hafnium silicide HfSi₂, (110) thin film, thickness ≈ 11 Å, Nb substituted for the outermost Hf by DFT (PBE) -> electron work function 3.74 eV